## short-circuited TiN(111)/Al₀.₆₇Sc₀.₃₃N(0001)/TiN(111) capacitor with a wurtzite film and Ti-terminated electrodes, 8 cation planes thick, ordered alloy with zigzag chains of the rarer cation, rock-salt TiN strained to fit the film, abrupt single-domain model, with Hf in place of all the outermost cations at its top interface, polarized away from the top interface, at the interface that the polarization points toward
r2SCAN+rVV10 results
remark: not checked against measurements; the electrode is strained by up to 5.6%
areal density of Sc(film)–Ti(electrode) contacts: 25.3 per nm²
closest Sc(film)···Ti(electrode) contact: 2.78 Å
mean interfacial bond length between film Sc and electrode Ti: 3.69 Å
areal density of Al(film)–Ti(electrode) contacts: 21.7 per nm²
closest Al(film)···Ti(electrode) contact: 3.01 Å
mean interfacial bond length between film Al and electrode Ti: 3.03 Å